DFT results

(0001)-oriented wurtzite Al0.67Sc0.33N between shorted (111)-oriented platinum electrodes, 8 cation planes thick, ordered alloy with zigzag chains of the rarer cation, fcc Pt strained to fit the film, single domain, with 1/3 O added for each outermost cation at its top interface, polarized away from the top interface
functional: TASK on r²SCAN+rVV10 geometries
remark: not checked against measurements; an interface reacted
Ez in the film (+z along the out-of-plane polarization): 4.5 MV/cm

aqueous cleavage of the Si-Ge bond of Si(OH)2-Ge on an edge of a ten-atom cage cut from silicon and capped with H, as on a (100) face, with Si elsewhere (a cluster model of SiGe) by HF, 3 additional explicit water molecules, 1 M etchant, associative pathway, not the lowest path found
functional: PBE0-D3(BJ)/SMD//B3LYP-D4
remark: this method missed its lab check; ωB97M-V's barriers for Ge and SiGe are far above those from measured etch rates
Gibbs energy of activation at 25 °C taken as the largest increase from the reactants or any preceding minimum: 66.8 kJ/mol

GaAs, interstitial C (C_i), charge 0, Cs but nearly C2v symmetry, local vibrational mode: the highest of 2, mainly a stretch of As-C
functional: RPBE at r²SCAN's lattice
remark: the ground state's spin is unsure
harmonic frequency calculated in the 64-atom host supercell with one k-point: 788 cm-1

GaSb, substitutional Rh on the Ga site (Rh_Ga)
functional: hybrid DFT (HSE06)
remark: an unsure finite-size correction; spin-orbit coupling matters here, and is left out; less sure for a partly filled d or f shell; a lower state may be missing
(0/1−) thermodynamic transition level above the valence band edge: 0.50 eV
(0/1−) thermodynamic transition level below the conduction band edge: 0.38 eV